compound  symmetry  theory  result  experiment
rock-salt zirconium nitride  -  HSE12s  calculated band gap 0.00 eV  band gap 0 eV (NaCl type, a metal, no gap)
CaNi2P2  I4/mmm  PET-OMat-S (machine-learned potential)  mean atomic volume 14.3 Å^3/atom  -